tetragonal SrHfO3, W-on-Hf substitution, 1 in every 6 substituted; DFT-r2SCAN; total magnetic moment per cell: 2 μ_B
Rb2Sb2SSe3 in #1, I-on-Se substitution (site 1 of 3), 1 in every 12 substituted; r2SCAN+rVV10; total magnetic moment per cell: 1 μ_B; maximum site-projected spin moment: 0.297 μ_B
CuC4N2H4Cl2, Hg substituting for Cu in a sheet, 1 in 4; DFT-PBEsol (remark: doubtful: two programs disagree under PBEsol); total magnetic moment per cell: 1 μ_B; maximum site-projected spin moment: 0.537 μ_B
KRhSe2 in R3m, Mn substituting for Rh, 25% Mn; PBEsol+SOC; total magnetic moment per cell: 4 μ_B; maximum site-projected spin moment: 3.789 μ_B; largest magnitude of the atomic orbital moment μL: 0.016 μ_B
InAl3P2As2 in #156, neutral missing As atom (next to 4 Al), 32-atom supercell; DFT-r2SCAN (remark: doubtful: the moment doesn't fit the electron count, so bands are partly filled on this k-mesh); total magnetic moment per cell: 0.778 μ_B; maximum site-projected spin moment: 0.077 μ_B
Mg5Ni in #189, Co-on-Ni substitution, 1 in every 6 substituted; DFT-PBEsol (remark: doubtful); total magnetic moment per cell: 0.671 μ_B
1T-VSe2, Sn-on-Se substitution, 1 in every 18 substituted; HSE03 (remark: doubtful); total magnetic moment per cell: 4.923 μ_B; maximum site-projected spin moment: 1.685 μ_B
InAlB2N4 in #6, neutral missing B atom (site 1 of 2), 32-atom supercell; LAK; total magnetic moment per cell: 3.001 μ_B; maximum site-projected spin moment: 0.553 μ_B
ScGa3Al2N6 in #146, neutral missing Al atom (site 1 of 2), 48-atom supercell; DFT-PBEsol; total magnetic moment per cell: 3 μ_B; maximum site-projected spin moment: 0.443 μ_B
Cs2MoCl4I2 in I4/mmm, neutral Cl vacancy, 36-atom cell; DFT-r2SCAN; total magnetic moment per cell: 9 μ_B; maximum site-projected spin moment: 1.894 μ_B
LiMnAs in #129, neutral missing As atom, 24-atom supercell; DFT-PBEsol (remark: doubtful: a missing or small moment may come from starting with too little spin, or none); total magnetic moment per cell: 0.001 μ_B
MgCd4ZnTe6 in P3m1, Sb substituting for Te (site 5 of 6), 4.17% Sb; DFT-PBEsol (remark: doubtful: the moment doesn't fit the electron count, so bands are partly filled on this k-mesh); total magnetic moment per cell: 0.556 μ_B; maximum site-projected spin moment: 0.128 μ_B
BeLa3CrS7 in #173, neutral missing S atom (site 1 of 3), 24-atom supercell; DFT-PBEsol (remark: not the ground state; doubtful: the moment doesn't fit the electron count, so bands are partly filled on this k-mesh); total magnetic moment per cell: 7.5 μ_B; maximum site-projected spin moment: 3.112 μ_B
chalcopyrite ZnSiAs2, vanadium-on-Si substitution, 1 in every 8 substituted; DFT-PBEsol; total magnetic moment per cell: 1 μ_B; maximum site-projected spin moment: 1.036 μ_B
MgAl2Se4 in #82, neutral Al interstitial, 35-atom supercell; DFT (LDA); total magnetic moment per cell: 0.926 μ_B; maximum site-projected spin moment: 0.444 μ_B
1T-PtS2 in P-3m1, Fe substituting for Pt, 1 in 9; PBEsol+SOC (remark: doubtful: the moment doesn't fit the electron count, so bands are partly filled on this k-mesh); total magnetic moment per cell: 1.444 μ_B; maximum site-projected spin moment: 1.201 μ_B; largest magnitude of the atomic orbital moment μL: 0.079 μ_B
Cs2Fe2TeI7 in #1, pair in the close arrangement; DFT-PBEsol (remark: not the ground state); total magnetic moment per cell: 20 μ_B; maximum site-projected spin moment: 3.549 μ_B; E_int of the pair (< 0 for attraction): -0.736 eV
Fe6Co4PtNi in #38, Ir-on-Co substitution (next to 5 Co, 8 Fe and 1 Ni), 1 in every 12 substituted; DFT-PBEsol (remark: doubtful); total magnetic moment per cell: 70.53 μ_B
FrVTe2 in #15, Cs-on-Fr substitution, dopant: Cs, 25%; B1WC; total magnetic moment per cell: 8 μ_B; maximum site-projected spin moment: 2.074 μ_B
ScBiSe3 in #160, Ti-on-Sc substitution, dopant: Ti, 25%; HSE06+D3(BJ); total magnetic moment per cell: 1 μ_B; maximum site-projected spin moment: 0.872 μ_B
Cu2ZnGeTe4 in I-42m, Ta substituting for Ge, 1 in 4; DFT-PBEsol (remark: doubtful); total magnetic moment per cell: 0.474 μ_B; maximum site-projected spin moment: 0.234 μ_B
ordered Ge0.4375Si0.5625 in #8, neutral missing Si atom (site 1 of 9), 48-atom supercell; DFT-PBEsol (remark: doubtful); total magnetic moment per cell: 0.500 μ_B; maximum site-projected spin moment: 0.117 μ_B
TaIrCoAl in #160, neutral missing Ir atom, 32-atom supercell; DFT-r2SCAN; total magnetic moment per cell: 0.966 μ_B; maximum site-projected spin moment: 1.654 μ_B
BaAlSnH in #156, neutral missing Ba atom, 36-atom supercell; mBJ (remark: doubtful); total magnetic moment per cell: 0.000 μ_B